Computed values

r2SCAN on r2SCAN+rVV10 geometries gives a surface Cu atom (bonded to 9 Cu, and to C and Co of the adsorbate; 0.1 Å above the adsorbate-free surface's top heavy atom; one of 2 alike) beside the adsorbed product of the step CCTBA → CO* + C11H10Co2O5* (CCTBA dissociates at its Co-C bond) on clean Cu(111) surface (adsorbate coverage of 1.14 per nm²) (remark: the product may have lower forms) a Cu Bader charge (ground state) of 0.07 e, a net Bader charge of the core-ionized copper atom, core-hole charge included of 0.57 e and a peak-to-peak variation of the initial-state copper 2p3/2 shift among like atoms of 0.07 eV.